{"formula": "Al3 As2 Sb1", "sg": "P3m1", "case": "point defect P_As (site 1 of 2), 1/8 substitution", "xc": "GGA-PBE", "ΔE_sub [eV]": -0.13}
{"formula": "Hf1 O8 Si2 Sn1", "sg": "I-4m2", "case": "point defect Sb_Sn, 1/4 substitution", "xc": "PET-OMat-S (machine-learned potential)", "ΔE_sub [eV]": 1.55}
{"formula": "cubic AlP", "case": "point defect Cd_Al, 1/16 substitution", "xc": "PET-OMAD-S+D3(BJ) (machine-learned potential)", "ΔE_sub [eV]": 1.77}
{"formula": "A15 Ta3Sn", "case": "point defect Nb_Ta, 1/24 substitution", "xc": "GGA-PBE", "ΔE_sub [eV]": -0.20}
{"formula": "Hf1 Se4 Ti1", "case": "point defect La_Hf in a sheet, 1/6 substitution", "xc": "PET-OMAD-S (machine-learned potential)", "ΔE_sub [eV]": 0.54}
{"formula": "pyrite-type RhTe2", "case": "point defect As_Te, 1/16 substitution", "xc": "PET-OMAD-S (machine-learned potential)", "ΔE_sub [eV]": -0.17}
{"formula": "A-type Y2O3", "sg": "P-3m1", "case": "N substituting for O (6-fold site), under +1% of biaxial strain in the (0001) plane, 1 in 18", "xc": "GGA-PBE", "ΔE_sub [eV]": 5.21}
{"formula": "Ge1 S3 Se1 Sn1", "sg": "C2/m", "case": "point defect Br_S (next to 1 Ge and 2 Sn), 1/12 substitution", "xc": "r2SCAN+D3(BJ)+SOC", "remark": "doubtful: it includes the strain energy of another functional's geometry", "ΔE_sub [eV]": -0.45}
{"formula": "GaAl2N3", "sg": "Cm", "case": "Pb substituting for Al (site 4 of 4), 1 in 12", "xc": "PBEsol+D3", "remark": "doubtful: it includes the strain energy of another functional's geometry", "ΔE_sub [eV]": 6.54}
{"formula": "SrCuO2", "sg": "Cmcm", "case": "Ba substituting for Sr, 1 in 8", "xc": "GGA-PBE", "remark": "doubtful: it includes the strain energy of another functional's geometry", "ΔE_sub [eV]": 0.46}
{"formula": "Si6 Ti2 W1", "sg": "C222", "case": "point defect Zr_Ti, 1/8 substitution", "xc": "GGA-PBEsol", "ΔE_sub [eV]": 0.41}
{"formula": "Mo1 S3 Te1 W1", "sg": "P3m1", "case": "point defect P_S (site 3 of 3), 1/12 substitution", "xc": "r²SCAN", "remark": "doubtful: it includes the strain energy of another functional's geometry", "ΔE_sub [eV]": 1.57}
{"formula": "Ge3 Si2 Sn1", "sg": "P3m1", "case": "point defect In_Si (site 2 of 2), 1/8 substitution", "xc": "PW91", "remark": "doubtful: it includes the strain energy of another functional's geometry", "ΔE_sub [eV]": 0.30}
{"formula": "Ga1 In1 Se1 Te1", "sg": "P1", "case": "point defect Br_Te (site 1 of 2), 1/8 substitution", "xc": "MACE-MPA-0+D3(BJ) (machine-learned potential)", "ΔE_sub [eV]": -0.78}
{"formula": "S4 Ta1 W1", "sg": "P-6m2", "case": "point defect Nb_Ta, 1/4 substitution", "xc": "PBE+D3(BJ)", "ΔE_sub [eV]": -0.02}
{"formula": "rock salt SnSe", "case": "point defect Ag_Sn, 1/16 substitution", "xc": "PET-OMat-S (machine-learned potential)", "ΔE_sub [eV]": 0.63}